{"formula": "LaScZn₈Ga₄", "sg": "C2/m", "xc": "PET-OMat-S (machine-learned potential)", "excess enthalpy over a mechanical mixture of Cmmm ScZn₄Ga₂ and Cmmm LaZn₄Ga₂ [meV/atom]": 12.20}